Computed values

compound  symmetry  system  functional  remark  result
Al6As5Sb  P3m1  Ge substituting for As (site 2 of 5), 5% Ge  RPBE  doubtful: the moment doesn't fit the electron count, so bands are partly filled on this k-mesh  net magnetic moment of the simulation cell (spin only) 0.555 μB; maximum spin magnetic moment on a single atom 0.087 μB
NbS2Cl2  C2/m  neutral Cl vacancy, 30-atom cell  PBE+D3(BJ)  -  net magnetic moment of the simulation cell (spin only) 1 μB; maximum spin magnetic moment on a single atom 0.518 μB
InSbNi2O6  R3  Zn_{Ni} (site 1 of 2), 12.5% Zn substitution  DFT-PBE  not the ground state  net magnetic moment of the simulation cell (spin only) 14 μB; maximum spin magnetic moment on a single atom 1.579 μB
CrBO3  R-3c  H_{O}, 1 out of 24  DFT-r2SCAN  -  net magnetic moment of the simulation cell (spin only) 25 μB; maximum spin magnetic moment on a single atom 3.317 μB
Hf2ZrS6  P-3m1  As_{S} (site 2 of 3), 1 out of 24  DFT (LDA)  doubtful  net magnetic moment of the simulation cell (spin only) 0.477 μB; maximum spin magnetic moment on a single atom 0.103 μB
Rb2Al2As2O7  Imm2  N_{O} (3-fold site), 14.3% N substitution  DFT (LDA)  -  net magnetic moment of the simulation cell (spin only) 1 μB
WSBr  F-43m  Nb_{W}, 1 out of 8  BLYP  doubtful  net magnetic moment of the simulation cell (spin only) 1 μB; maximum spin magnetic moment on a single atom 0.224 μB
InSe  -  Sn substituting for In in a sheet, 1 in 24  DFT (LDA)  doubtful  net magnetic moment of the simulation cell (spin only) 0.500 μB; maximum spin magnetic moment on a single atom 0.061 μB
Ge3N4  P31c  V_{N} (q = 0) (site 2 of 4), 28-atom supercell  optB88-vdW  doubtful  net magnetic moment of the simulation cell (spin only) 0.450 μB; maximum spin magnetic moment on a single atom 0.055 μB
SiO2  C2  B_{Si} (site 1 of 3), 1 out of 8  WC  -  net magnetic moment of the simulation cell (spin only) 1 μB; maximum spin magnetic moment on a single atom 0.377 μB
Ca6PBiCl6  P4/mmm  neutral Cl vacancy (site 2 of 3), 28-atom cell  PBE+D3(BJ)  doubtful  net magnetic moment of the simulation cell (spin only) 0.111 μB; maximum spin magnetic moment on a single atom 0.032 μB
CdZnIn4O8  F-43m  N substituting for O (next to 1 Cd and 3 In), 12.5% N  DFT-r2SCAN  -  net magnetic moment of the simulation cell (spin only) 1 μB; maximum spin magnetic moment on a single atom 0.254 μB
Ti2MnCo  Fm-3m  W_{Ti}, 1 out of 16  rSCAN  doubtful  net magnetic moment of the simulation cell (spin only) 2.969 μB
rutile (TiO2)  -  F_{O}, 1 out of 16  DFT-PBEsol  doubtful  net magnetic moment of the simulation cell (spin only) 0.268 μB; maximum spin magnetic moment on a single atom 0.045 μB
MgZnO2  R3m  Mn_{Zn}, 1 out of 7  DFT-r2SCAN  -  net magnetic moment of the simulation cell (spin only) 5 μB; maximum spin magnetic moment on a single atom 4.414 μB
In2SeS  P6_3mc  Cd_{In} (next to 1 In and 3 Se), 1 out of 16  PBE+D3  doubtful  net magnetic moment of the simulation cell (spin only) 0.002 μB; maximum spin magnetic moment on a single atom 0.000 μB
Sn2GeSiO8  Cmmm  Bi_{Sn}, 1 out of 4  DFT-PBEsol  doubtful  net magnetic moment of the simulation cell (spin only) 0.121 μB; maximum spin magnetic moment on a single atom 0.027 μB
pyrite-type ZnSe2  -  Cl_{Se}, 1 out of 16  DFT-PBE  doubtful  net magnetic moment of the simulation cell (spin only) 0.428 μB; maximum spin magnetic moment on a single atom 0.146 μB
GeSiO4  Cmmm  V_{Ge} (q = 0), +2% biaxial strain in the (001) plane ({001} in the parent tetragonal cell), 24-atom supercell  PBEsol+D3  doubtful: the moment doesn't fit the electron count, so bands are partly filled on this k-mesh  net magnetic moment of the simulation cell (spin only) 3.167 μB; maximum spin magnetic moment on a single atom 0.569 μB
ScAl3O6  R3  N substituting for O (site 2 of 2), 8.33% N  DFT-r2SCAN  -  net magnetic moment of the simulation cell (spin only) 1 μB
Pb2SSe  P4/mmm  neutral Se-on-Pb antisite (next to 2 S and 4 Se), 32-atom cell  DFT-PBE  doubtful: the moment doesn't fit the electron count, so bands are partly filled on this k-mesh  net magnetic moment of the simulation cell (spin only) 0.667 μB; maximum spin magnetic moment on a single atom 0.288 μB
Ga2InP3  P3m1  Ti substituting for Ga (site 1 of 2), 1 in 8  DFT-r2SCAN  doubtful  net magnetic moment of the simulation cell (spin only) 0.998 μB; maximum spin magnetic moment on a single atom 0.752 μB
MgScGaO4  R3m  Au substituting for Mg, 1 in 4  DFT-r2SCAN  -  net magnetic moment of the simulation cell (spin only) 0.999 μB; maximum spin magnetic moment on a single atom 0.479 μB
PbSiC2  P-4m2  V_{Si} (q = 0), 32-atom supercell  DFT-PBE  doubtful: the moment doesn't fit the electron count, so bands are partly filled on this k-mesh  net magnetic moment of the simulation cell (spin only) 3.433 μB; maximum spin magnetic moment on a single atom 0.206 μB
ZrSn2S5Se  P3m1  P_{Se}, 1 out of 4  optB88-vdW  doubtful: the moment doesn't fit the electron count, so bands are partly filled on this k-mesh  net magnetic moment of the simulation cell (spin only) 0.778 μB; maximum spin magnetic moment on a single atom 0.156 μB
Al6PAs3Sb2  Pmm2  V_{Al} (q = 0) (site 1 of 6), 24-atom supercell  DFT-HSE06  doubtful  net magnetic moment of the simulation cell (spin only) 0.500 μB; maximum spin magnetic moment on a single atom 0.078 μB
SnC  P6_3mc  Bi_{Sn} (site 2 of 2), 1 out of 16  HSE03  doubtful  net magnetic moment of the simulation cell (spin only) 0.000 μB; maximum spin magnetic moment on a single atom 0.000 μB
KLiSnN2  P-4m2  Ga_{Sn}, 1 out of 6  DFT-r2SCAN  -  net magnetic moment of the simulation cell (spin only) 1 μB; maximum spin magnetic moment on a single atom 0.135 μB
GeSi2N4  I-42d  V_{Ge} (q = 0), 28-atom supercell  DFT-PBE  -  net magnetic moment of the simulation cell (spin only) 4 μB; maximum spin magnetic moment on a single atom 0.703 μB
Cu2FeSnS4  Fmm2  Al_{Sn}, 1 out of 4  DFT-PBEsol  doubtful  net magnetic moment of the simulation cell (spin only) 0.188 μB; maximum spin magnetic moment on a single atom 2.937 μB
Sn3SSe5  P3m1  Bi_{Sn} (site 3 of 3), 1 out of 12  PBE+D3(BJ)  doubtful: the moment doesn't fit the electron count, so bands are partly filled on this k-mesh  net magnetic moment of the simulation cell (spin only) 0.555 μB; maximum spin magnetic moment on a single atom 0.043 μB
YGaSe3  P3m1  V_{Y} (q = 0), 35-atom supercell  DFT (LDA)  doubtful: the moment doesn't fit the electron count, so bands are partly filled on this k-mesh  net magnetic moment of the simulation cell (spin only) 1.922 μB; maximum spin magnetic moment on a single atom 0.261 μB